Calculated properties

Q: What does r2SCAN with the coupling to phonons give for rhombohedral intermetallic La2YMg2 (R-3m) (spin-orbit: if heavy)?
A: The linear specific heat coefficient γ_el (r2SCAN, incl. any SOC correction) is 16.11 mJ/(mol K²).

Q: What does r²SCAN give for tetragonal Nb3V5O20 (niobium vanadium oxide) (P4)?
A: The static dielectric constant ε_0 is 42.4.

Task: estimate the r²SCAN result for monoclinic PrBiHf2O7 (praseodymium bismuth hafnium oxide) (P21).
Answer: density ρ 8.73 g/cc

Q: What does HSE give for AlTa3O6 (P6322)?
A: The computed E_g^dir is 2.66 eV.

Q: What does anisotropic Eliashberg theory in r2SCAN give for NiBe7 (Fm-3m) (spin-orbit: if heavy)?
A: The anisotropic Eliashberg T_c (r2SCAN, with any spin-orbit correction) is 0.9 K.

Task: estimate the GGA-PBEsol result for cubic Mg4RhCu6P6 (magnesium rhodium copper phosphide) (Im-3m).
Answer: net magnetization 0.00 μB/atom

Task: estimate the r2SCAN+rVV10 result for tetragonal Cs2PtTe8Se8 (P-4b2).
Answer: bulk modulus B_0 22 GPa

Q: What does GGA-PBEsol give for BaSrMgMoO6 (F-43m)?
A: The net magnetization is 0.00 μB/atom.